DFT results

- Y3BO3S3 (P-1): DFT-r2SCAN average phonon frequency of the Y atoms 157 cm^-1, average phonon frequency of the B atoms 897 cm^-1, average phonon frequency of the O atoms 483 cm^-1, average phonon frequency of the S atoms 241 cm^-1